Computed values

Formula	Symmetry	Functional	Result
Sr2Pd4InBi3	P-4m2	r2SCAN+rVV10	spectral extent of optical hyperbolicity 0.00 eV; mean ε2 over 800–2500 nm (interband only, no Drude term) 33
hexagonal cesium rhenium hydride (Cs2ReH9)	P-62m	r²SCAN	energy spacing of the two uppermost valence bands 0.00 eV
tetragonal intermetallic La5AgSn2	I4/mmm	r²SCAN	n(La 5d) per atom summed over filled states 2.3; La 5d-band center vs. E_F (occupied states) -1.31 eV; n(La 4f) per atom summed over filled states 0.1; La 4f-band center vs. E_F (occupied states) -0.93 eV; n(Ag 4d) per atom summed over filled states 9.8; Ag 4d-band center vs. E_F (occupied states) -4.54 eV
tetragonal intermetallic BaY2In3	P4/mmm	r²SCAN	L* value 80; CIELAB a* (+ red, − green) -1; CIELAB b* 1; CIE 1976 a,b chroma 1
tetragonal intermetallic Y3Ag2Ga	P4/mmm	r²SCAN	n(Ga 4p) per atom summed over filled states 2.4; Ga 4p-band center vs. E_F (occupied states) -1.98 eV
monoclinic silver cobalt fluoride (AgCoF4)	P21/c	r2SCAN+U shifted to the HSE06 gap	refractive index n at 3° from [100] (λ = 589 nm) 4.06; refractive index n for 589 nm light polarised almost normal to the a–b plane 2.42; refractive index along the b axis at 589 nm 3.64
Rb2MnSnCl6	Fm-3m	r2SCAN+U+rVV10	nearest-neighbour Mn–Cl distance 2.50 angstrom; nearest-neighbour Sn–Cl distance 2.76 angstrom; nearest-neighbour Rb–Cl distance 3.72 angstrom
monoclinic zirconium palladium silicide (Zr3Pd7Si4)	C2/m	r²SCAN	PDOS(E_F) of zirconium 4d orbitals per eV per atom of Zr 0.88; PDOS(E_F) of palladium 4d orbitals per eV per atom of Pd 0.28; PDOS(E_F) of silicon 3p orbitals per eV per atom of Si 0.37
cubic intermetallic HfNi4Ga	F-43m	r²SCAN	real part ε_1 of the complex permittivity for 633 nm light 0.99; imaginary part of the dielectric function at 633 nm 21
cubic sodium strontium iodide (Na6SrI8)	Fm-3m	r2SCAN shifted to the HSE06 gap with spin–orbit coupling	lowest photon energy with direct absorption coefficient α_dir ≥ 10 μm⁻¹ 5.38 eV; direct-transition absorption coefficient α(589 nm) 0.00 per μm; theoretical maximum power conversion efficiency of a 0.5 μm thick solar cell from direct absorption 0.0 %
monoclinic barium gold bismuth arsenide (Ba4AuBi2As2)	C2/m	r2SCAN+rVV10	average net Bader charge per Ba atom 1.29 e; average net Bader charge per Au atom -0.70 e; average net Bader charge per Bi atom -0.93 e; average net Bader charge per As atom -1.30 e
rhombohedral ordered Hg0.5Cd0.5O	R-3m	r2SCAN with spin–orbit coupling	SOC-induced valence-band spin splitting 0.00 meV; α (VB spin splitting) 0.00 eV Å; conduction-band spin splitting Δ_c 0.00 meV; k-linear conduction-band spin-splitting coefficient 0.00 eV Å